Q: What does DFT (r2SCAN) give for a (100)-oriented surface of bct indium (6.7 Å slab)?
A: The E_surf is 0.4 J/m2.
Measurements on In (I4/mmm) find a mean surface energy of 0.63 J/m² (generally measured just below melting point).